First-principles data

Calculations on In2Mg6La in P4/mmm, No. 123 with r2SCAN (remark: metallic, and in good metals electrons carry most of the heat) yield a Pugh ratio (K/G) of 1.69, a speed of longitudinal sound waves of 4.62 km s⁻¹, a sound velocity v_T (shear mode) of 2.66 km s⁻¹, an average acoustic velocity of 2.95 km s⁻¹, a Debye temperature of 301 K and a minimum phonon thermal conductivity of 0.65 W/(m K). With r2SCAN, we obtain for Fe9Ge in C2/m, No. 12 a C44 of 53.1 GPa, a C55 of 100 GPa, a C66 of 109 GPa, a C15 of 46.0 GPa, a C25 of -22.0 GPa and a C35 of -22.3 GPa. Calculations on GaYbCsTe3 in Cmcm, No. 63 with r2SCAN+rVV10 yield a formation energy of -1.18 eV per atom. Calculations on Cu2AlGeTe4 in I-42m with r2SCAN+rVV10 yield an electric field gradient V_zz at Cu of -0.57 ×10²¹ V/m², an asymmetry parameter η of the Cu EFG tensor of 0.00, an unsigned quadrupole coupling constant (QCC) of Cu of 3.03 MHz, a highest-frequency Cu NQR line of 1.52 MHz, an electric field gradient V_zz at Al of -0.56 ×10²¹ V/m² and an asymmetry parameter η of the Al EFG tensor of 0.00. Calculations on AgTiZr4 in P4/mmm, No. 123 with r2SCAN yield a relative change in magnetic moment per unit volumetric strain, (dM/M)/(dV/V) of 1.13 and a bulk modulus of elasticity of 97.7 GPa. Calculations on the Mössbauer hyperfine parameters of 119Sn in Sn2InBiTe4 in I-4m2, No. 119 with r2SCAN+rVV10 yield a mean IS (vs. CaSnO3 or SnO2) of 3.42 mm/s. Calculations on NaCsO in P4/nmm, No. 129 with r2SCAN+rVV10 shifted to the HSE06 gap yield a refractive index at 589 nm (E ⊥ c) of 1.95 and a refractive index for 589 nm light polarised parallel to the c-axis of 1.97. Calculations on C16H15BrN2OS2 in P-1 with r2SCAN+rVV10 yield an electric field gradient V_zz at O of 17.5 ×10²¹ V/m², an asymmetry parameter η of the O EFG tensor of 0.70, an unsigned quadrupole coupling constant (QCC) of O of 10.8 MHz, a highest-frequency O NQR line of 3.02 MHz, an electric field gradient V_zz at Br of 73.9 ×10²¹ V/m² and an asymmetry parameter η of the Br EFG tensor of 0.09. Calculations on WLuSr2O6 in C2/m, No. 12 with r2SCAN+U yield a hydrostatic pressure coefficient of the energy gap of -9.2 meV/GPa, a theoretical bandgap volume deformation potential α_V of 1.43 eV, a theoretical slope of the minimum direct gap vs. ln(V/V_0) of 1.06 eV, a relative change in magnetic moment per unit volumetric strain, (dM/M)/(dV/V) of 0.23 and a bulk modulus of elasticity of 155 GPa. Calculations on HfTi5C4 in C2/m with r2SCAN yield a color coordinate L* of 72, a color coordinate a* of -1, a b* value of 2 and a CIELAB chroma C* of 2. With r2SCAN, we obtain for 4M-YSeF an n-type DOS effective mass of 2.5 m0, a 300 K effective density of conduction-band states N_C of 9.8e+19 per cm³, an energy separation between the two lowest conduction bands of 0.00 eV, a m_h of 0.67 m0, a m_dh* of 0.83 m0 and an effective density of states in the valence band at 300 K of 1.9e+19 per cm³. Calculations on Ni5Fe2Cr in I4/mmm, No. 139 with r2SCAN yield a shortest Cr–Fe bond length of 2.51 Å, a shortest Fe–Ni bond length of 2.51 Å and a first-neighbor distance r(Ni–Ni) of 2.51 Å. With r2SCAN+rVV10, we obtain for TaCsS3 in Pnma, No. 62 a formation energy of -1.37 eV per atom. With r2SCAN+rVV10 shifted to the HSE06 gap, we obtain for C16H20CoN14S2 in P-1, No. 2 a refractive index for 589 nm light polarised at an angle of 37° to the b-axis of 1.62, a refractive index at 589 nm for light polarized at 56° to a of 1.65 and a n (λ = 589 nm, E at 23° to c) of 1.83. With r2SCAN + SOC, we obtain for C9H9Cl3 in P-1, No. 2 a spin splitting of the valence band of 0.00 meV, a k-linear spin-splitting coefficient of the valence band of 0.00 eV Å, an energy separation of the spin-split conduction bands of 0.00 meV and a k-linear conduction-band spin-splitting coefficient of 0.00 eV Å. Calculations on SnIr4Mg5 in C2/m, No. 12 with r2SCAN yield a color coordinate L* of 80, a color coordinate a* of 2, a b* value of 7 and a CIELAB chroma C* of 7. Calculations on CuPtNi4 in Cmmm, No. 65 with r2SCAN yield an imaginary dielectric function ε_2 (interband only) at 0.5 eV of 102, an imaginary dielectric function ε_2 (interband only) at 0.75 eV of 57, an imaginary dielectric function ε_2 (interband only) at 1 eV of 47, an imaginary dielectric function ε_2 (interband only) at 1.25 eV of 38, an imaginary dielectric function ε_2 (interband only) at 1.5 eV of 30 and an imaginary dielectric function ε_2 (interband only) at 2 eV of 19. Calculations on VCo2Si in Fm-3m, No. 225 with r2SCAN yield a volume-normalized absorption cross section of a small nanosphere in water (400–700 nm) of 4.1 μm²/μm³ and a volume-normalized absorption cross section of a small nanosphere in water (700–1350 nm) of 4.0 μm²/μm³. With r2SCAN+rVV10, we obtain for U3PaTl3S8 in R-3m, No. 166 an absolute value of the spin moment μ_S at the Pa site (SOC included) of 0.87 μB, an absolute value of the spin moment μ_S at the U site (SOC included) of 2.36 μB and a net spin moment with SOC of 9.56 μB per formula unit. With r2SCAN, we obtain for GaNi4B in Immm, No. 71 a color coordinate L* of 80, a color coordinate a* of -2, a b* value of 15 and a CIELAB chroma C* of 15. Calculations on Ru5Ta in P-62m, No. 189 with r2SCAN yield a first-neighbor distance r(Ru–Ru) of 2.67 Å and a shortest Ta–Ru bond length of 2.73 Å. With r2SCAN, we obtain for SnPt3 in P63/mmc, No. 194 an imaginary dielectric function ε_2 (interband only) at 0.5 eV of 39, an imaginary dielectric function ε_2 (interband only) at 0.75 eV of 32, an imaginary dielectric function ε_2 (interband only) at 1 eV of 34, an imaginary dielectric function ε_2 (interband only) at 1.25 eV of 28, an imaginary dielectric function ε_2 (interband only) at 1.5 eV of 19 and an imaginary dielectric function ε_2 (interband only) at 2 eV of 20. With r2SCAN, we obtain for Al5Co2Sr in Immm, No. 71 a Co 3d orbital occupancy per atom of 8.1, an occupied Co 3d band centre relative to E_F of -1.60 eV, an Al 3p orbital occupancy per atom of 2.3 and an occupied Al 3p band centre relative to E_F of -3.08 eV. With r2SCAN, we obtain for Ta2NpN4 in Cmcm, No. 63 a formation energy of -1.47 eV per atom. Calculations on Na2GaVF8 in Cmmm with HSE06 yield a theoretical VBM–CBM gap of 3.64 eV. With r2SCAN, we obtain for Al2CuGd in Cmmm, No. 65 a magnetization M of 0.00 μ_B/atom. Calculations on Pt9RhSc2 in P4/mmm, No. 123 with r2SCAN (remark: metallic, and in good metals electrons carry most of the heat) yield a Pugh ratio (K/G) of 2.51, a speed of longitudinal sound waves of 4.50 km s⁻¹, a sound velocity v_T (shear mode) of 2.29 km s⁻¹, an average acoustic velocity of 2.57 km s⁻¹, a Debye temperature of 307 K and a minimum phonon thermal conductivity of 0.81 W/(m K). Calculations on KBSe3 in Cc, No. 9 with HSE06 yield a theoretical E_g (direct) of 2.49 eV and a theoretical band-gap energy (incl. SOC) of 2.29 eV. With r2SCAN+U, we obtain for FeSrF4 in C2/c, No. 15 a hydrostatic pressure coefficient of the energy gap of 25.8 meV/GPa, a theoretical bandgap volume deformation potential α_V of -1.90 eV, a theoretical slope of the minimum direct gap vs. ln(V/V_0) of -0.69 eV, a relative change in magnetic moment per unit volumetric strain, (dM/M)/(dV/V) of -0.01 and a bulk modulus of elasticity of 73.9 GPa. With r2SCAN+U, we obtain for Ni3(PO4)2 in P21/c a formation energy of -1.95 eV per atom. Calculations on La4CoMn3O12 in P-1 with r2SCAN+U yield a Mn 3d orbital occupancy per atom of 4.9, an occupied Mn 3d band centre relative to E_F of -4.68 eV, an O 2p orbital occupancy per atom of 4.9 and an occupied O 2p band centre relative to E_F of -3.98 eV. With r2SCAN, we obtain for Ga2RuLu in P21/m, No. 11 a reflectivity for light of wavelength 450 nm of 47 %, a reflectivity for light of wavelength 550 nm of 53 %, a reflectivity for light of wavelength 633 nm of 53 % and a reflectivity for light of wavelength 650 nm of 53 %.